First-principles data

crystal & system & method & remark & result \\
\hline
bare monoclinic HfO2(-111) & reaction Sn(NMe2)4 → Sn(NMe2)3* + NMe2* (dissociative adsorption), 1.31 nm² cell & RPBE//r²SCAN+rVV10 & r2SCAN+rVV10 missed its lab check on barriers; a higher saddle may lie on the way; a lower path may exist; crowded by its periodic images; the saddle covers only a later part of the step & activation barrier (from the adsorbed state) 0.66 eV; transition-state energy (relative to the separated reactants) 0.90 eV; overall barrier (largest rise from any state to a later one) 0.90 eV \\
α-cristobalite SiO$_{2}$(101) slab terminated with F at an areal density of 4.9 nm⁻² & etch step (*O)2SiF2 + HF(g) + NH3(g) → (*O)SiF3 + *OH + NH3(g) (HF breaking the Si-O back bond, with NH3 as the proton's relay; once the site has reacted with 1 HF), 1.63 nm² cell & HSE06-D3(BJ)//r²SCAN+rVV10 & r2SCAN+rVV10 missed its lab check on barriers; a barrierless path may exist; a higher saddle may lie on the way; the saddle covers only a later part of the step & activation barrier (from the start of the path) 0.14 eV; transition-state energy (relative to the separated reactants) -0.93 eV; overall barrier (largest rise from any state to a later one, desorption included) 0.86 eV \\